Ca2InGaPN (space group Imm2) was studied in MACE-MPA-0 (machine-learned potential), where its volume equals 21.0 Å³ per atom.
SnGeCSi5 (space group P222) was studied in r2SCAN-L, where its formation energy per atom equals 0.32 eV atom⁻¹.
Selenium substituting for silicon (Se(Si)) (11-fold site) in Fe3Al2Si3 (space group P-1) (1 in 12) was studied in r2SCAN, where its cell spin magnetic moment equals 2 Bohr magnetons and its maximum site-projected spin moment equals 0.743 Bohr magnetons.
Within PBEsol, a (100)-oriented NdCoSb2 surface (space group P4/nmm) (4.3 Å film) is found to have an average nearest-neighbour interatomic distance of 2.618 Å, a film thickness t from the outermost nuclear positions of 3.251 Å and a shortest interatomic contact of 2.504 Å.
Within HSE06, a (10-10)-oriented YZrP2 surface (space group R-3m) (5.5 Å film) (remark: doubtful: it includes the strain energy of another functional's geometry) is found to have a surface energy per unit area of 2.00 J/m^2.
a (100)-oriented AuSn4Sb2 surface (space group C2/m) (5.9 Å film) was studied in r2SCAN, where its surface energy per unit area equals 0.16 J/m^2.
In8TeS2Se5 (space group Pm) was studied in r2SCAN+D3(BJ), where its formation energy per atom equals -0.66 eV atom⁻¹.
Within LDA, a (11-20)-oriented Ni2Ga2Al surface (space group P-3m1) (8.0 Å film) is found to have an electronic density of states near the Fermi level (within about 0.2 eV) of 0.431 states/eV per atom.
a (11-20)-oriented RaPbTeO6 surface (space group P312) (11.0 Å film) was studied in HSE06, where its conduction band minimum below the vacuum level equals 4.76 eV.
a (101)-oriented Ag2In2Sn surface (space group P4/mbm) (9.1 Å film) was studied in r2SCAN+SOC, where its work function Φ equals 4.07 eV.
A neutral Te interstitial in 2H-NbTe2 (space group P63/mmc) (24-atom cell) was studied in vdW-DF-cx, where its electronic density of states near the Fermi level (within about 0.4 eV) equals 0.477 states/eV per atom.
Within r2SCAN, Sn4SeTe3 (space group P2/c) is found to have a cell parameter a of 7.686 Å, a b-axis lattice constant of 8.878 Å and a lattice constant c of 7.697 Å.